{"formula": "Al6Se5S", "sg": "P3m1, #156", "xc": "HSE06+D3(BJ)", "computed band gap E_g [eV]": 1.93}